Crystal	System	Method	Remark	Effective coordination number in cation layer 1 from the surface, averaged over both faces	Effective coordination number in cation layer 2 from the surface, averaged over both faces
free-standing (0001) film of hexagonal La₂O₃, space group P-3m1, 4 cation layers thick	indexed using lattice parameters 3.9, 3.9 and 6.1 Å, 2×2 simulation cell, 5 HF per 53 Å² added to each of the two surfaces	r2SCAN+rVV10	not checked against measurements; the film left that phase as it relaxed, and what it became depends on the search; the phase may yet survive in DFT	7.4	6.2